Simulation summary

- monoclinic Al5Si18C20PN4 (Pm, #6): DD-r2SCANH calculated energy band gap 3.1 eV
- triclinic Li3LaGdNb19O32 (P1, #1): HSE06 hybrid DFT calculated energy band gap 0.8 eV
- triclinic Rb3W2O8 (P-1, #2): HSE06 hybrid DFT calculated energy band gap 4.8 eV
- D022 niobium trialuminide (I4/mmm, #139): HSE06 hybrid DFT calculated energy band gap 0.0 eV [measured: NbAl3 (tI8 (Al3Ti type), I4/mmm): band gap = 0 eV (a metal, no gap)]